Computed values

Calculations on the (0 1 0) BaAg surface [Pnma, orthorhombic] (4.9 Å film) with DFT (LDA) (remark: doubtful: it includes the strain energy of another functional's geometry) yield an E_surf of 0.56 J m⁻². Calculations on the (11-20) Co2AgAl4 surface [R-3m, rhombohedral] (5.6 Å film) with MACE-MPA-0 (machine-learned potential) yield an E_surf of 1.35 J m⁻².